Calculated properties

| Compound | Space group | System | Theory | Lattice constant a [Å] | Lattice constant c [Å] | Density [g/cm³] | Mean distance to the nearest neighbour [Å] | Shortest distance from Ti to its first shell of neighbours [Å] | Longest distance from Ti to its first shell of neighbours [Å] |
|---|---|---|---|---|---|---|---|---|---|
| Ti2Si5C7 | R3m, #160 | under biaxial strain of -2.25% in the (0001) plane | r2SCAN meta-GGA | 3.071 | 55.09 | 3.546 | 1.886 | 1.957 | 2.084 |